Calculated properties

Sn [Cmcm], -3% equibiaxial strain in (001) by PBEsol => density of states within about 0.4 eV of the Fermi level 0.118 states/eV per atom, energy relative to the unstrained cell 17.47 meV/atom, mean in-plane stress, positive in tension -2.535 GPa
PbZrMg2O6 [R3], with the lattice vectors of Mg2ZrSnO6 by r2SCAN => theoretical band gap 2.9 eV
In2TlRbCl4 [P2/m] by PBEsol (remark: doubtful) => electron effective mass 0.38 m_e
Ti5Mo4Fe [P4/mmm] by MS-PBEl => density of states within about 0.2 eV of the Fermi level 1.273 states/eV per atom
HgGeO3 [R-3c] by r2SCAN => hole mass (harmonic mean over directions) 1.984 m_e
BaCu2O2 [I41/amd] by PBEsol => theoretical smallest direct gap 1.293 eV
FeMn3Ti4 [P4/mmm], +3% equibiaxial strain in (100) by AM05 => theoretical band gap 0.0 eV
In5Ir2Ba [Immm] by BEEF-vdW => density of states within about 0.2 eV of the Fermi level 0.511 states/eV per atom
SnTl2Br6 [Fm-3m] by SevenNet-l3i5 (machine-learned potential) => lowest optical phonon at the zone centre (negative if imaginary) -33.03 cm⁻¹
Ti5WZn2 [I4/mmm] by HSE06 => density of states within about 0.2 eV of the Fermi level 0.782 states/eV per atom
GaAuSTe [Cc] by r2SCAN => theoretical smallest direct gap 1.881 eV
ZnNi6Sc [P-6m2] by HSE06 => magnetic moment 0.3 μB/atom